DFT results

* LaYCu2O4 (space group P-3m1): HSE06 formation energy from the elements -2.50 eV/atom
* tetragonal NaCl2F (space group No. 123): PET-MAD-S 1.6+D3(BJ) (machine-learned potential) formation energy from the elements -1.49 eV/atom
* hexagonal KBaSb (space group No. 194): PBEsol formation energy from the elements -0.69 eV/atom
* tetragonal TiAlCu2 (space group No. 129): MACE-MPA-0 (machine-learned potential) formation energy from the elements -0.22 eV/atom
* Heusler HfPd2Al (space group Fm-3m): LDA (remark: doubtful: it includes the strain energy of another functional's geometry) formation energy from the elements -0.86 eV/atom
* monoclinic BeCuAlSe3 (space group No. 8): PBEsol formation energy from the elements -0.65 eV/atom
* rhombohedral In3GaAl3P7 (space group No. 160): LDA (remark: doubtful: it includes the strain energy of another functional's geometry) formation energy from the elements -0.39 eV/atom
* monoclinic YBiS2Se (space group No. 10): LDA (remark: doubtful: it includes the strain energy of another functional's geometry) formation energy from the elements -1.21 eV/atom
* monoclinic Ca2TaN3 (space group No. 15): r2SCAN formation energy from the elements -1.47 eV/atom
* InTiGa2 (space group P4/mmm): PET-MAD-S 1.6 (machine-learned potential) formation energy from the elements -0.22 eV/atom
* orthorhombic W3Mo (space group No. 65): PBEsol formation energy from the elements 0.00 eV/atom
* rhombohedral LaNi (space group No. 166): PBEsol formation energy from the elements -0.24 eV/atom [measured: LaNi (Cmcm): formation enthalpy -49.6 kJ/mol (298 K, high temperature calorimetry)]